DFT results

Calculations on an In atom (neighbours O at 2.06, 2.06, 2.14, 2.15 and 2.18 Å; nearest metal Zn at 3.18 Å; 2.43 Å from the defect) at interstitial H (charge +1; as a hydroxyl; nearest metals Zn at 2.3 Å, In at 2.4 Å, In at 2.5 Å, Zn at 2.6 Å and In at 3.0 Å) in amorphous In-Ga-Zn oxide (In:Ga:Zn = 5:1:6) with r2SCAN (remark: not checked against measurements; a learned potential made the glass; without the cell's charged background, about 0.2 eV higher per unit of positive charge; with the core hole its sign may differ) yield a ΔEB(In 1s, initial state) with respect to the pristine-film In average of 0.08 eV and a change in the atom's initial-state In 1s binding energy on introducing the defect of 0.43 eV.

Calculations on a Zn interstitial (Znᵢ) in sapphire (aluminum oxide) (defect charge +2, conc. 1E20 cm-3, temp. 300 K, relaxation-time approx., w/o free-carrier scattering) with HSE06 (partly with r²SCAN force constants) + T-matrix and Boltzmann transport (remark: the same calculation in r2SCAN missed its lab check on dopants that give free carriers; the defect's scattering is probably a little low) yield a phonon frequency at 50% cumulative lattice thermal conductivity of 3.9 THz and a phonon mean free path Λ corresponding to a normalized cumulative thermal conductivity of 50% of 54 nm.

Calculations on one H2 molecule in SiO₂ (amorphous, ordinary density, from bond switching) (guest in the most stable position of one cell, its centre 2.99 Å from the nearest atom of the empty glass, nearest guest–host pair H–O at 2.64 Å) with r²SCAN+rVV10 (remark: not checked against measurements; the glass is a bond-switching model) yield a solution energy (relative to the free gas, negative if bound) of -0.13 eV and a solution-energy zero-point correction ΔE_ZPE of 0.06 eV.

Calculations on a Zn atom (bonded to 4 O; 2.55 Å from the defect) at interstitial H (charge -1; as a hydroxyl; nearest metals In at 2.5 Å, Zn at 2.6 Å, Ga at 2.6 Å, In at 2.6 Å and In at 3.0 Å) in a-InGaZnO (In:Ga:Zn = 2:1:1) with LAK on r²SCAN geometries (remark: such values missed their lab check; a learned potential made the glass; it may ionize in a larger cell; metals trap two of the electrons, and in HSE06 such forms are almost never as stable as charge +1; includes a lasting rearrangement of the glass) yield a ⁶⁷Zn quadrupolar coupling constant C_Q of -12.0 MHz.

With DD-PBE0, we obtain for interstitial oxygen in amorphous InGaZnO₄ (at a site where it rests at charge 0 as a peroxide ion, with O bonded to Ga at 1.91 Å, Ga at 2.08 Å, and O bonded to Zn at 2.00 Å, In at 2.17 Å, Fermi level at the conduction band minimum, against ½O2) (remark: a learned potential made the glass; not checked against measurements, and a related check on crystals missed; one site in one model; includes a lasting rearrangement of the glass) a formation energy in charge state -2 of -1.78 eV.

With r²SCAN+rVV10//rev-vdW-DF2, we obtain for (CH₃)₂NNH₂ on Ni(111) (remark: the same calculation in rev-vdW-DF2 missed its lab check on binding energies) an adsorption free energy in the harmonic approximation at 200 °C and 10 Pa of -0.27 eV, an adsorption free energy in the harmonic approximation at 300 °C and 10 Pa of 0.00 eV and an adsorption free energy in the harmonic approximation at 400 °C and 10 Pa of 0.27 eV.

Calculations on migration of the Ag interstitial in hexagonal lanthana (#164) (path: the lowest for long-range travel within one plane, charge +1) with r2SCAN (remark: not checked against measurements) yield a migration energy of 0.85 eV, a ΔVm (> 0 if the migration barrier rises under compression) of 16.6 Å³, a rate of change of the diffusion barrier with equibiaxial tensile strain in the (001) plane of 82 meV/%, a lowest (signed) strain coefficient of the migration energy among orientations, under uniaxial tension along [100] of -22 meV/% and an upper limit over orientations of the slope of hopping barrier versus tensile strain, uniaxial loading along [100] of 92 meV/%.

Calculations on Ta₄N₅ (#87) (structure optimized with r2SCAN) with r²SCAN + spin-orbit coupling + Boltzmann transport with a constant mean free path (remark: the same calculation in r2SCAN missed its lab check; so anisotropic that a polycrystal's value can lie far from the mean) yield a normal Hall coefficient at 295 K (low field along a, negative for n-type conduction) of -2.39 ×10⁻¹⁰ m³/C, a low-field ordinary RH (295 K, H ∥ c) of -14.0 ×10⁻¹⁰ m³/C and a directionally averaged low-field Hall coefficient R0 at T = 295 K of -6.25 ×10⁻¹⁰ m³/C.

Calculations on a Ge-for-Te substitution (Ge_Te) in rhombohedral antimony(III) telluride (#166) (6c Wyckoff site, 3 Sb neighbors at an average of 3.00 Å, chemical potentials referenced to the elemental phases (Δμi = 0)) with rev-vdW-DF2 with HSE06 band edges (remark: an unsure finite-size correction; not checked against measurements) yield a formation energy ΔEf with the Fermi level at the center of the bandgap of 0.62 eV and a defect charge state q (EF at midgap) of -2 e.

Calculations on the reaction O-H* + (O)2Hf(C5H5)(NMe2)* → (O)3Hf(C5H5)* + HNMe2 (later ligand exchange; following O-H* + HfCp(NMe2)3 → O-Hf(C5H5)(NMe2)2* + HNMe2 and then O-H* + O-Hf(C5H5)(NMe2)2* → (O)2Hf(C5H5)(NMe2)* + HNMe2; the grafted Hf is bonded to three O of the surface) on hydroxylated monoclinic HfO₂(-111) with 2.3 terminal and 2.3 bridging OH/nm² (cell cross-section 1.31 nm² parallel to the surface) with transition-state theory on HSE06-D3(BJ)//r²SCAN+rVV10 (remark: r2SCAN+rVV10 missed its lab check on barriers; the products lie above the transition state) yield a lg(k/s⁻¹) at 100 °C of -4.8, a lg(k/s⁻¹) at 200 °C of -1.0, a lg(k/s⁻¹) at 300 °C of 1.5 and a lg(k/s⁻¹) at 400 °C of 3.2.

Calculations on wurtzite GaN with In on 33.3% of the cation sites ((0001) film at -1% biaxial strain, one quasi-random Ga32In16N48 cell, single domain) with r²SCAN+rVV10 (remark: this method missed its lab check) yield an effective thin-film piezoelectric coefficient d33,f (substrate-clamped, along the surface normal) of 2.45 pm/V.

With HSE06, we obtain for near-interfacial V_O with a neighboring 2 O → 2 N substitution in the a-SiO₂/a-InGaZnO₄ stack (model 2) (0.4 Å into the a-SiO₂ from interface 1) (remark: one site in one model; a nearby site is lower; a lower state of another sort isn't counted; includes a wider rearrangement of the stack; this method missed its lab check) a trap energy ET − EV for the +1/0 transition, with respect to the a-InGaZnO₄ valence band of 1.06 eV.

With LAK on r²SCAN geometries, we obtain for an O atom (bonded to 3 In and 1 Zn at 2.05 to 2.28 Å) in a-InGaZnO (In:Ga:Zn = 3:1:2) (defect-free, melt-quenched sample 6) (remark: such values missed their lab check; a learned potential made the glass) an oxygen-17 quadrupolar coupling C_Q of 1.92 MHz.

Calculations on the reaction in which aqueous peracetic acid oxidizes the germanium–hydrogen bond of the GeH(SiH₃)F-H cluster model for SiGe (3 additional explicit water molecules, 1 M etchant, stepwise oxidation) with ωB97M-V/C-PCM//B3LYP-D4 (remark: this method missed its lab check; B3LYP-D4 and ωB97M-V disagree, so the saddle may be misplaced; probably too high, as this functional overestimates saddles with a long O-O bond; ωB97M-V's barriers for Ge and SiGe are far above those from measured etch rates) yield a Gibbs free energy barrier at 25 °C (largest rise from the reactants or any preceding minimum) of 133.0 kJ mol⁻¹ and a log10 k (Eyring, per bond, k in s⁻¹, 25 °C, 1 M etchant) of -10.5.

Calculations on a stack of α-In2Se3-type Ga2Se3 (fourfold side up), α-In2Se3-type Ga2Se3 (fourfold side down) and α-In2Se3-type Ga2Se3 (fourfold side down) (bottom to top) in AcBbA BaAcB AbBcA stacking (sites lettered from the bottom, anions in capitals) with LDA (remark: not checked against measurements; rough, as the gap is nearly or fully closed) yield an Ev vs. top-surface vacuum level of -6.173 eV and a conduction band minimum relative to the top vacuum level of -6.174 eV.

Calculations on WSe₂ (4 layers, stacking order AbA CaC BcB CbC) (sites labeled bottom to top, uppercase for anions and lowercase for cations) with HSE06 on r²SCAN+rVV10 geometries (remark: not checked against measurements) yield a contribution of layer 1 from the bottom to the conduction band minimum of 6 %, a contribution of layer 2 from the bottom to the conduction band minimum of 23 %, a contribution of layer 3 from the bottom to the conduction band minimum of 45 % and a contribution of layer 4 from the bottom to the conduction band minimum of 26 %.